[PBE] AuGaTe2 [P4/nmm], +3% biaxial strain in the (001) plane: strain along the (001) plane normal = -1.292 %
[r²SCAN] Pb3SSe2 [No. 12], (001) in-plane biaxial strain of +2.4% (remark: doubtful): strain along the (001) plane normal = -2.474 %
[PBE] Ru4Nb3Ti [No. 123], (001) in-plane biaxial strain of -1.2%: strain along the (001) plane normal = 1.651 %
[PBEsol] PbHgNa2Li4 [No. 123], (001) in-plane biaxial strain of -0.8%: strain along the (001) plane normal = 0.659 %